Calculated properties

Compound  Case  Method  Remark  Activation barrier (from the adsorbed state) [eV]  Transition-state energy (relative to the separated reactants) [eV]  Reverse barrier (from the adsorbed products) [eV]  Overall barrier (largest rise from any state to a later one, desorption included) [eV]
Si0.5Ge0.5(100)-(2×1), with one H on each dimer atom  etch step (*Ge)(*GeH)(*Si)SiH + H2O(g) + H2O(g) → (*Ge)(*GeH)(*Si)Si(OH) + H2(g) + H2O(g) (H2O replacing H, with a second H2O as the proton's relay), at a site where one Si atom starts bonded to H at 1.49, Si at 2.36, Ge at 2.40, Ge at 2.45 Å, 1.22 nm² cell  RPBE//r²SCAN+rVV10  r2SCAN+rVV10 missed its lab check on barriers; one random arrangement of the alloy  1.18  1.30  1.62  1.30